reaction N2* → 2 N* on Co/Si-terminated CoSi(100) precovered with 15.4 Si per nm², 1.17 nm² surface supercell / rev-vdW-DF2 (remark: not checked against measurements; the surface itself rearranges) / ΔE of reaction with adsorbates at infinite separation -2.59 eV
HfSiO4 (I41/amd), vacancy of O next to a vacancy of Si, charge -3, spin 1/2, about Cs symmetry, nucleus: Si with 4 O at 1.62 Å, 3.64 Å from the atom with the most spin / DD-PBE0 on HSE06 geometries (remark: the isotropic part lacks core polarization) / A_iso(²⁹Si) -19.5 MHz / ²⁹Si dipolar hyperfine coupling T (A∥ = a_iso + 2T) -0.95 MHz
Si, cobalt at a substitutional site (CoSi), charge -1, spin 1, about Cs symmetry, nucleus: Si with 4 Si at 2.34 to 2.36 Å, 5.93 Å from the atom with the most spin / HSE / local spin population from Voronoi analysis 0.013 electrons / integrated s spin density inside the atomic PAW sphere 0.002 electrons / p contribution to the site's PAW-sphere spin magnetisation 0.005 electrons
clean hexagonal La2O3(0001), Cl atom (in Cl3Hf; bonded to Hf) of the adsorbed product of the step HfCl4 → HfCl3* + Cl*, coverage = 0.83/nm2 / PBEsol ΔSCF on r²SCAN+rVV10 geometries (remark: its lab check passed, but had no case like this; the product may have lower forms; a little less sure, as it converged slowly) / Cl 2p3/2 BE (vs. E_vac of the adsorbate-free surface, one-point calibration to experiment) 202.72 eV
amorphous InGaZnO4 generated with a cooling rate of 3 K/ps, In atom (bonded to 5 O; to 6 O without the defect; 2.54 Å from the defect) at interstitial H (charge +1; as a hydroxyl; nearest metals Ga at 2.3 Å, In at 2.5 Å, In at 2.8 Å, In at 3.1 Å and Zn at 3.2 Å) / r²SCAN (remark: such values missed their lab check, which had only other elements; a learned potential made the glass) / ¹¹⁵In NQCC (C_Q) -128 MHz / quadrupole asymmetry parameter η 0.60
the Σ43 (761)[-111] symmetric tilt grain boundary in bcc Nb / RPBE (remark: the same calculation in r2SCAN missed its lab check) / EGB 0.722 J/m²
CH2OH* → HCHO* + H* on the Si-terminated C54-TiSi2(111) surface / harmonic transition-state theory on RPBE//rev-vdW-DF2 / log10 k_fwd (s⁻¹) at 200 °C 5.4 / log10 k_fwd (s⁻¹) at 300 °C 6.6 / log10 k_fwd (s⁻¹) at 400 °C 7.4 / log10 of the reverse rate coefficient in s⁻¹ per surface site at 300 °C, for unit coverages of the reacting species 3.0
m-HfO2, magnesium-vacancy pair (MgHf–VO), charge +1, spin 1/2, on the O site with 3 Hf at a mean 2.08 Å, about C1 symmetry, nucleus: Hf with 7 O at 2.02 to 2.24 Å, 2.18 Å from the atom with the most spin / HSE (remark: this charge is never the stable one; the isotropic part lacks core polarization) / ¹⁷⁷Hf A-tensor eigenvalue of smallest magnitude -15.4 MHz / ¹⁷⁷Hf principal hyperfine coupling constant (middle by magnitude) -15.9 MHz / hafnium-177 hyperfine interaction tensor eigenvalue farthest from zero -17.6 MHz
R3m InGaZnO4 with Si substituted for 4% of the In atoms (4.9×10²⁰ cm⁻³), crystal with separate Ga and Zn layers, neutral dopants in a periodic supercell, undoped r2SCAN lattice parameters, without SOC / LAK on r²SCAN geometries (remark: the same calculation in HSE06 missed its lab check) / rigid-band blue shift of the absorption edge of the undoped host at the same electron density 0.766 eV / electron optical mass (pristine host, rigid-band model, same carrier concentration) 0.359 m_e / ħω_p (unscreened, undoped host in the RBA, equal electron density) 1.37 eV
InAl7N8 (Cm), Er on Al's site, an ordered alloy, on the 2a site with 4 N neighbours at a mean 1.91 Å / DD-RSH-CAM (remark: 4f levels left out) / (1+/0) thermodynamic transition level above the valence band edge 0.49 eV / (1+/0) thermodynamic transition level below the conduction band edge 4.73 eV
isolated system of one neutral strontium atom and one neutral cadmium atom, lowest-lying state found, measured from the free-atom dissociation limit / scalar-relativistic r²SCAN (remark: not checked against measurements) / two-body interaction energy at 3.5 Å separation -0.094 eV
non-crystalline In–Ga–Zn oxide with [In]:[Ga]:[Zn] = 4:2:3, O atom (bonded to 2 In and 1 Zn; 2.95 Å from the defect) at an O vacancy holding one H (charge +1; as H on metal; the missing O was bonded to 1 In, 1 Ga and 2 Zn; nearest metals Ga at 1.7 Å, Zn at 2.1 Å, In at 2.5 Å, Zn at 2.8 Å and Zn at 3.5 Å) / LAK on r²SCAN geometries (remark: such values missed their lab check; a learned potential made the glass) / ¹⁷O quadrupole coupling C_Q (eQV_zz/h) 4.25 MHz
t-Hf0.5Zr0.5O2:Ga (P42/nmc) with 6.25% Ga on the cation sublattice and 1.56% charge-compensating V_O on the O sublattice, on a (001) polar-phase template at -3% epitaxial strain, in its own energetically favored orientation, one Hf15Zr15Ga2O63 quasirandom configuration / GGA-PBEsol (remark: the same calculation in r2SCAN+rVV10 missed its lab check) / εr^S (static, mean) 44.4 / out-of-plane static dielectric constant at fixed strain, with the fourfold axis along the film normal 18.9 / lowest principal static κ at fixed strain 18.9 / intermediate principal component of the static permittivity tensor (clamped) 47.1 / maximum principal value of the clamped static dielectric tensor (constant strain) 67.1
the reaction CH3C(C)CH3* → CH3C(C)CH2* + H* on Al-terminated γ-TiAl(110) / rev-vdW-DF2 (remark: not checked against measurements) / ΔE of reaction with adsorbates at infinite separation -0.12 eV
alpha-quartz SiO2 (P3221), B on Si's site next to a vacancy of O, charge 0, spin 1/2, about C1 symmetry, nucleus: O with 1 B at 1.36 Å and 1 Si at 1.62 Å, 3.55 Å from the atom with the most spin / DD-PBE0 on HSE06 geometries / ¹⁷O isotropic hyperfine coupling constant -6.58 MHz / anisotropic ¹⁷O hyperfine coupling constant b (A∥ = a + 2b) -1.48 MHz / eQV_zz/h at the ¹⁷O nucleus -5.97 MHz / local spin population from Voronoi analysis 0.015 electrons
interstitial H in amorphous In-Ga-Zn oxide (In:Ga:Zn = 1:4:1), mean over samples / DD-PBE0 + transition-state theory with r²SCAN prefactors (remark: a learned potential made the glass; the activation energy is too high, to judge by measurements) / common logarithm of the defect's diffusion coefficient in cm² s⁻¹, charge state +1, 100 °C -20.4 / common logarithm of the defect's diffusion coefficient in cm² s⁻¹, charge state +1, 200 °C -16.4 / common logarithm of the defect's diffusion coefficient in cm² s⁻¹, charge state +1, 300 °C -13.8 / common logarithm of the defect's diffusion coefficient in cm² s⁻¹, charge state +1, 400 °C -11.9
gaseous TiF2, name: titanium difluoride / ωB97X-D3(BJ) / E_ZPE 0.091 eV
indium substituting for aluminum near the interface of amorphous Al2O3 on amorphous InGaZnO4, 0.2 Å from interface 1 in a-InGaZnO4, coordinated by 5 O / HSE (remark: one site in one model; this method missed its lab check; includes rebonding) / mass-weighted displacement ΔQ between charge states +2 and 0 11.8 amu^½ Å
β-Si3N4 (P63/m), Ir on Si's site, net spin 1 μB at charge 0 and 2 μB at charge -1 / HSE (remark: the spin is unsure) / mass-weighted displacement ΔQ between charge states 0 and -1 1.41 amu^½ Å / largest shift in atomic position between the relaxed 0 and -1 charge states 0.12 Å
adsorbate-free W (110) facet, C atom (in C4H10AlO; bonded to 3 H and C; one of 2 alike) of reacted AlMe2(OiPr) (split into C4H10AlO (on W) and CH3 (on W)), coverage = 0.88/nm2 / r²SCAN ΔSCF on r²SCAN+rVV10 geometries (remark: its lab check passed, but had no case like this; other products may be lower) / carbon 1s electron binding energy below the Fermi level after calibration against a single experimental peak 284.78 eV
RuF2 adsorbed on the Al-terminated RuAl(100) surface / rev-vdW-DF2 / adsorbate net charge from Bader charge analysis -2.42 e / ΔΦ upon adsorption (1 adsorbate per 1.07 nm²) 0.54 eV / upper end of the adsorbate's harmonic vibrational spectrum 447 cm-1
defect complex of an oxygen vacancy and an added hydrogen atom near the a-HfO2/a-In2O3 heterointerface, 1.0 Å into the a-HfO2 from interface 1 / HISS (remark: one site in one model; one charge is only metastable; the passivant doesn't stay bonded at the defect; a nearby site is lower; a lower state of another sort isn't counted; its depth differs with its charge; the same calculation in HSE06 missed its lab check) / +3/+1 CTL referenced to the VBM of amorphous In2O3 3.20 eV
Si–C scission (cluster: Si(OH)2F-CH3, model for: low-k OSG, etchant: HF, solvent: water), explicit solvation by 3 further H2O, 1 mol dm⁻³ etchant, by an associative mechanism / PBE0-D3(BJ)/SMD//B3LYP-D4 (remark: this method missed its lab check) / free energy of the pre-reaction complex with respect to the isolated reactants at 25 °C 14.5 kJ/mol / activation free energy ΔG‡ from the isolated reactants to TS1 at 25 °C (H transfer with formation of the Si-F bond) 51.2 kJ/mol / free energy of the adduct intermediate relative to the isolated reactants at 25 °C 43.1 kJ/mol / second transition-state free energy at 25 °C for silicon–carbon bond cleavage with 2 hydrogen transfers, referenced to infinitely separated reactants 148.7 kJ/mol / product-complex free energy at 25 °C, referenced to the free reactants -83.2 kJ/mol
aqueous half-reaction [MoO2Cl2(OH)]²⁻ + H2O + H⁺ + e⁻ ⇌ [MoCl2(OH)4]²⁻ / LC-ωPBE-D3(BJ)/SMD//B3LYP-D4 with no outer waters (remark: the same calculation in ωB97M-V/SMD missed its lab check; the method's mean absolute error on like measurements is 0.44 V) / standard reduction potential vs. SHE -0.02 V